compound  space group  theory  frequency of the lowest Γ-point optical mode (negative values denote imaginary frequencies) [cm-1]
Cd₂Sn₂As₂BiSb  C2  SevenNet-l3i5+D3(BJ) (machine-learned potential)  29.51